Within DFT (PBE), Cr3Ir3SiP2 [Amm2, no. 38] is found to have a min(E_non-FM) − EFM of -195 meV per magnetic atom. Within r²SCAN+U, Ba2MnScO5 [Pmc21, no. 26] is found to have a min(E_non-FM) − EFM of -10 meV per magnetic atom. Within r2SCAN meta-GGA, Li2CuF4 [Cmce] is found to have a min(E_non-FM) − EFM of -65.8 meV per magnetic atom. Within r2SCAN meta-GGA, BaMnCuAs2 [I-4m2, no. 119] is found to have a min(E_non-FM) − EFM of 81 meV per magnetic atom. Rb3TaMn2As4 [Cm, no. 8] was studied in r²SCAN+rVV10, where its min(E_non-FM) − EFM equals -68 meV per magnetic atom. CoMnFe2O6 [R3, no. 146] was studied in r²SCAN+U, where its min(E_non-FM) − EFM equals -131 meV per magnetic atom. Within r²SCAN+U, Rb2ZnCrF6 [P4/mmm, no. 123] is found to have a min(E_non-FM) − EFM of -2 meV per magnetic atom. Mn2InO4 [Imma, no. 74] was studied in r²SCAN+rVV10, where its min(E_non-FM) − EFM equals -45 meV per magnetic atom. Cs2V4O9 [I-42d, no. 122] was studied in r²SCAN+U, where its min(E_non-FM) − EFM equals -3 meV per magnetic atom. Within r²SCAN+rVV10, NaMnF4 [C2/m, no. 12] (remark: the magnetic order is undecided) is found to have a min(E_non-FM) − EFM of 0.0 meV per magnetic atom. Tl2MnF6 [P4/nmm, no. 129] was studied in r²SCAN+U, where its min(E_non-FM) − EFM equals -28 meV per magnetic atom. Li2MnCuP2 [I-42d] was studied in r2SCAN meta-GGA, where its min(E_non-FM) − EFM equals 81 meV per magnetic atom. CuP2O6 [I4122] was studied in DFT (PBE), where its min(E_non-FM) − EFM equals 0.0 meV per magnetic atom. Ba3Sr4V2O11 [I4/mmm, no. 139] was studied in r²SCAN+U+rVV10, where its min(E_non-FM) − EFM equals -68 meV per magnetic atom. Within r2SCAN meta-GGA, Cr2V3Se6 [R3] is found to have a min(E_non-FM) − EFM of -74 meV per magnetic atom. Within r²SCAN+U+rVV10, PbMn2O4 [Ama2, no. 40] is found to have a min(E_non-FM) − EFM of -17.7 meV per magnetic atom.